Computed values

TiRuTaVO8 (Imm2)
functional: DFT (PBEsol)
magnetization M: 0.01 Bohr magnetons per atom